Computed values

Formula; Space group; Case; Theory; Remark; Result
Ta2CaO6; No. 162; -; r2SCAN; -; "elastic stiffness constant C13 60.13 GPa; elastic stiffness constant C33 111.0 GPa; elastic stiffness constant C44 46.03 GPa; ν (Hill average) 0.292; aggregate compressional wave velocity V_P 5.257 km s⁻¹; transverse sound velocity v_t of the polycrystalline aggregate 2.850 km s⁻¹"
AlAuNi2; No. 123; at the lattice parameters of Ni2AuGa; PBEsol; without LO-TO splitting; ω_max(Γ) 275 cm⁻¹
HgZnC4N4Se3S; No. 1; -; PBEsol; -; Debye temperature (elastic) 117.4 K
TiSiC2; No. 160; -; PBEsol on HSE06 bands+SOC; doubtful; "orientation-averaged electron mobility at room temperature 80.09 cm² V⁻¹ s⁻¹; mobility of electrons within the basal plane at room temperature 86.17 cm² V⁻¹ s⁻¹; 300 K electron mobility along the crystallographic c-axis 67.92 cm² V⁻¹ s⁻¹"